Lu2Ti2O7(100)/RbBr(100); r2SCAN+rVV10; work of separation 0.586 J m-2; minimum interfacial distance 2.55 Å; interfacial dipole shift 1.72 eV
PdIn on top of BeTe(110); r²SCAN; interfacial energy 0.827 J m-2